DFT results

formula & system & theory & remark & result \\
\hline
N adsorbed on W(100) & 1.2 N atoms/nm², most stable site & rev-vdW-DF2 & - & N local vibrational mode (LVM) frequency, lowest of three, host frozen 384 cm-1; N vibrational frequency (second highest of three modes, frozen lattice) 392 cm-1; N local vibrational mode (LVM) frequency, highest of three, host frozen 507 cm-1 \\
interstitial nitrogen just below the silicon-terminated (011) surface of IrSi & axes b < a < c, the most weakly bound atom of an adsorbed layer of 5.1 N atoms/nm² (4 per cell), with the others left on the surface, most stable site up to 2.15 Å deep & rev-vdW-DF2 & the layer reconstructs the surface, and other reconstructions may be lower; a whole plane shifted sideways, so it may depend on the slab's size; metastable, as a structure with another adatom moved lies lower & N local vibrational mode (LVM) frequency, lowest of three, host frozen 499 cm-1; N vibrational frequency (second highest of three modes, frozen lattice) 629 cm-1; N local vibrational mode (LVM) frequency, highest of three, host frozen 741 cm-1 \\
additional N atom in a-Ta4N & in one cell, at the most stable site, with nearby atoms Ta 2.08, Ta 2.09, Ta 2.11, Ta 2.14, Ta 2.15 Å away & r²SCAN & a learned potential made the glass & ν_min of the three N modes (host fixed) 444 cm-1; second-highest of the three vibrational frequencies of N in the frozen host 602 cm-1; ν_max of the three N modes (host fixed) 638 cm-1 \\